{"compound": "Ru(C2H5)Cp(CO)2 adsorbed on Ru(10-15) precovered with 4.1 C2H5 per nm²", "system": "surface cell area 1.69 nm²", "method": "rev-vdW-DF2", "shortest bond from adsorbate Ru to surface Ru [Å]": 2.67, "shortest bond from adsorbate C to surface Ru [Å]": 1.94, "shortest bond from adsorbate H to surface Ru [Å]": 1.80, "shortest bond from adsorbate O to surface Ru [Å]": 2.25, "longest Ru-C bond length within the adsorbate [Å]": 2.29, "C-H bond length within the adsorbate [Å]": 1.22}